formula & case & theory & remark & quadrupole coupling C_Q of ¹⁷O [MHz] & field-gradient asymmetry η \\
\hline
amorphous InGaZnO4 (cooled at 270 K/ps) & O atom (bonded to 1 In, 1 Ga and 1 Zn; 2.25 Å from the defect) at interstitial H (charge +1; as a hydroxyl; nearest metals In at 2.5 Å, Zn at 2.5 Å, Zn at 2.7 Å, Zn at 2.7 Å and In at 2.7 Å) & DFT (r2SCAN) & such values missed their lab check; a learned potential made the glass & 4.91 & 0.25 \\